DFT results

## ordered Sn$_{2}$Se$_{1.5}$S$_{1.5}$ [P2/m, no. 10]
r²SCAN+rVV10 results
density of states within about 0.4 eV of the Fermi level: 0.361 states/eV per atom
highest zone-centre vibration of the computed cell: 267.4 cm⁻¹
energy of mixing from Sn2Se3 and Sn2S3 in the R-3m structure: 7.635 meV/atom

## BrF$_{3}$PdTl$_{2}$ [Amm2, no. 38]
SevenNet-l3i5 (machine-learned potential) results
shear modulus (Hill average): 5.38 GPa
Young's modulus (Hill average): 14.05 GPa
highest zone-centre vibration of the computed cell: 434.9 cm⁻¹
Poisson's ratio (Hill average): 0.305
longitudinal speed of sound in a polycrystal: 1.725 km/s
transverse speed of sound in a polycrystal: 0.914 km/s

## In4GaAsSb4 [Imm2], at 6 GPa
HSE06 results
calculated band gap: 0.71 eV

## CuMoTi$_{2}$ [P4/mmm, no. 123]
MS1 results
volume: 15.1 Å³ per atom